Relaxed structures from a DFT study of the aqueous cleavage of the In-N bond of InF2(H2O)-NHIn(OH)2(H2O) (a cluster model of InN) by HF with H3O⁺; 3 further explicit waters, its parts already together

They can include metastable forms and fragments. Learned potentials proposed many of the starting structures.

The reactants' complex (3 F, 17 H, 2 In, 1 N and 8 O atoms, charge +1, singlet), relaxed in B3LYP-D4 in a continuum of water:
31
pbc="F F F"
O -1.083 -3.851 0.033
In -0.714 -1.858 0.208
O 1.047 -2.229 1.535
O 0.599 -1.101 -1.359
N -1.321 -0.243 1.506
In -0.898 1.738 0.767
O 0.692 1.917 2.328
F -2.295 1.418 -0.82
F -1.723 3.502 1.309
F 2.199 -0.097 2.221
O -2.497 -1.199 -1.079
O -0.51 0.947 -2.781
O 2.567 0.352 -0.27
O 0.68 2.157 -0.677
H -1.873 -3.987 -0.512
H 1.53 -1.386 1.834
H 1.405 -0.638 -0.993
H 0.163 -0.439 -1.957
H -0.884 -0.359 2.426
H 1.326 1.118 2.32
H 1.243 2.711 2.241
H 1.719 -2.816 1.153
H -2.434 -1.461 -2.012
H -2.332 -0.316 1.661
H -2.542 -0.206 -1.071
H -0.633 1.094 -3.731
H -1.361 1.16 -2.34
H 3.489 0.416 -0.56
H 2.566 0.173 0.715
H 0.393 1.904 -1.59
H 1.481 1.579 -0.503

The products' complex (3 F, 17 H, 2 In, 1 N and 8 O atoms, charge +1, singlet), relaxed in B3LYP-D4 in a continuum of water:
31
pbc="F F F"
O 0.868 1.258 3.791
In 0.126 0.697 1.981
O -1.141 -1.057 2.602
O 1.43 -0.72 0.984
N -1.678 1.461 1.017
In -1.22 -1.825 -1.125
O 0.463 -1.822 -2.646
F 0.166 -2.767 0.102
F -2.246 -3.22 -2.187
F -2.48 -1.833 0.565
O 1.216 2.314 0.861
O 2.241 -0.149 -1.513
O 0.527 1.896 -1.659
O -1.485 0.197 -1.497
H 0.543 0.656 4.479
H -0.629 -1.805 2.952
H 0.974 -1.582 0.751
H 1.825 -0.416 0.12
H -1.653 2.479 0.918
H 1.215 -1.262 -2.304
H 0.836 -2.705 -2.802
H -1.686 -1.419 1.835
H 1.004 2.256 -0.118
H -2.523 1.219 1.542
H 2.183 2.255 0.937
H 1.78 0.708 -1.702
H 3.164 -0.042 -1.787
H -0.274 1.289 -1.673
H 0.388 2.577 -2.334
H -2.186 0.324 -2.156
H -1.75 1.039 0.065

An intermediate (3 F, 17 H, 2 In, 1 N and 8 O atoms, charge +1, singlet), relaxed in B3LYP-D4 in a continuum of water:
31
pbc="F F F"
O 0.257 -0.06 4.322
In 0.431 -0.089 2.299
O 0.547 -2.365 2.259
O 2.526 -0.121 1.572
N -0.773 -0.245 0.54
In 0.195 -1.002 -1.296
O -1.843 -1.884 -1.86
F 2.076 -0.009 -0.944
F 0.914 -1.736 -3.073
F 0.768 -2.764 -0.267
O 0.567 2.159 1.993
O -3.161 0.424 -2.473
O 1.069 2.455 -0.615
O -0.466 0.898 -2.372
H 0.186 0.858 4.628
H 1.28 -2.743 2.769
H 2.99 -0.942 1.81
H 2.484 -0.103 0.568
H -1.188 0.668 0.334
H -2.448 -1.148 -2.133
H -1.801 -2.493 -2.616
H 0.685 -2.642 1.303
H 0.783 2.373 1.039
H -1.56 -0.869 0.742
H 1.252 2.586 2.532
H -3.613 0.538 -3.324
H -3.775 0.772 -1.806
H 1.589 3.219 -0.908
H 1.636 1.663 -0.767
H -1.453 0.929 -2.398
H -0.153 1.674 -1.857

An intermediate (3 F, 17 H, 2 In, 1 N and 8 O atoms, charge +1, singlet), relaxed in B3LYP-D4 in a continuum of water:
31
pbc="F F F"
O 1.205 1.319 3.363
In 0.316 0.586 1.659
O 0.409 -1.621 2.284
O 2.332 0.245 0.653
N -1.002 -0.116 0.093
In -0.262 -1.456 -1.456
O -1.142 0.064 -2.957
F 1.636 -0.477 -1.704
F 0.146 -2.697 -3.035
F 0.484 -2.807 -0.006
O 0.312 2.598 0.559
O -1.625 0.937 2.913
O 0.631 1.988 -2.053
O -2.323 -2.504 -1.503
H -2.383 1.29 2.418
H 1.178 -1.83 2.837
H 2.848 -0.447 1.097
H 2.181 -0.076 -0.282
H -1.423 0.699 -0.362
H 2.164 1.349 3.232
H -1.013 -0.182 -3.888
H 0.494 -2.178 1.454
H 0.461 2.473 -0.419
H -1.78 -0.597 0.556
H 1.017 3.19 0.868
H -0.651 0.912 -2.83
H -1.49 1.55 3.654
H 1.103 2.614 -2.623
H 1.205 1.189 -1.99
H -2.733 -2.626 -0.63
H -2.295 -3.389 -1.903

The products' complex (3 F, 17 H, 2 In, 1 N and 8 O atoms, charge +1, singlet), relaxed in B3LYP-D4 in a continuum of water:
31
pbc="F F F"
O -0.279 0.747 1.95
In -1.907 0.866 0.356
O -3.385 0.591 1.791
O -1.793 -1.346 -0.128
N -3.49 1.112 -1.257
In 2.161 -1.652 -0.1
O 1.999 0.487 -0.475
F 1.174 -1.347 1.717
F 2.609 -3.613 0.293
F 0.423 -2.08 -1.177
O -0.302 1.303 -0.942
O -1.909 3.15 0.831
O 4.185 -1.097 0.779
O 3.331 -1.757 -2.05
H 0.289 -0.078 1.882
H -2.987 0.464 2.665
H -0.923 -1.646 -0.53
H -1.945 -1.911 0.646
H -4.206 0.383 -1.184
H 2.559 0.786 -1.208
H 1.009 0.827 -0.683
H -0.642 0.749 2.85
H -0.524 1.064 -1.854
H -3.097 1.056 -2.201
H 3.002 -2.437 -2.663
H -2.787 3.508 1.044
H -1.57 3.703 0.107
H 4.211 -0.201 1.157
H 4.49 -1.689 1.488
H 4.274 -1.956 -1.921
H -3.97 2.013 -1.184

The reactants' complex (3 F, 17 H, 2 In, 1 N and 8 O atoms, charge +1, singlet), relaxed in B3LYP-D4 in a continuum of water:
31
pbc="F F F"
O 1.592 0.565 3.024
In 0.359 -0.673 1.495
O -0.649 -2.062 -0.048
O 0.097 -2.157 2.887
N 0.644 0.91 0.058
In -0.913 1.35 -1.397
O 0.268 0.099 -2.857
F -2.058 2.154 0.199
F -2.12 2.071 -2.887
F 1.161 -2.02 -1.77
O 2.284 -1.586 0.554
O -1.559 0.433 2.081
O 0.228 3.31 -1.84
O -2.313 -0.425 -1.289
H 2.369 1.014 2.649
H -0.859 -2.945 0.295
H 1.933 0.034 3.764
H 0.176 -1.789 3.78
H 1.524 0.741 -0.438
H -0.234 -0.157 -3.647
H 0.635 -0.76 -2.458
H 0.026 -2.174 -0.806
H 2.547 -2.425 0.967
H 0.793 1.775 0.588
H 2.032 -1.81 -0.387
H -1.839 1.115 1.402
H -2.322 -0.152 2.215
H 1.198 3.237 -1.849
H -0.013 3.703 -2.696
H -3.132 -0.229 -0.805
H -1.854 -1.147 -0.783
